Simulation summary

| compound | space group | system | method | remark | result |
|---|---|---|---|---|---|
| non-crystalline In₂O₃ | - | O atom (bonded to 4 In at 2.10 to 2.22 Å), defect-free, melt-quenched sample 5 | LAK on r2SCAN geometries | such values missed their lab check; a learned potential made the glass | C_Q (e²qQ/h) of ¹⁷O -1.18 MHz |
| Mg3CdTe4 | P-43m | Si on Mg's site, an ordered alloy | DFT-HSE06 | a charge may not be stable | ZPL energy for electron capture by the +2 charge state 1.46 eV; reorganization energy for electron capture by the q = +2 defect 0.46 eV; mean energy of the phonons coupled to electron capture by a center of charge +2 20 meV; Huang–Rhys factor S (lower bound, electron capture, q = +2) 23.1; classical ΔEb for nonradiative electron capture at charge +2 0.54 eV; vertical emission energy for radiative electron capture by the +2 state 1.00 eV |